With PBEsol+DMFT, we obtain for Ti substituting for Sn in L12 Ni3Sn in Pm-3m (25% Ti) a largest lasting moment of a d shell in the paramagnet of 0.072 μB and a largest instantaneous moment of a d shell of 1.585 μB.

Calculations on Ni2CuTeS5 in Cm with PBEsol+DMFT yield a largest lasting moment of a d shell in the paramagnet of 0.074 μB, a largest instantaneous moment of a d shell of 1.089 μB and a mass enhancement of the quasiparticles of 1.082.

Calculations on L10 CoPt in P4/mmm with PBEsol+DMFT yield a largest lasting moment of a d shell in the paramagnet of 1.234 μB and a largest instantaneous moment of a d shell of 1.786 μB.

Calculations on a (11-20)-oriented surface of NiCo<sub>2</sub>Ge<sub>2</sub> in P-6m2, hexagonal (d<sub>slab</sub> = 5.8 Å) with PBEsol+DMFT (remark: not the ground state) yield a largest lasting moment of a d shell in the paramagnet of 0.702 μB, a largest instantaneous moment of a d shell of 1.538 μB and a mass enhancement of the quasiparticles of 2.038.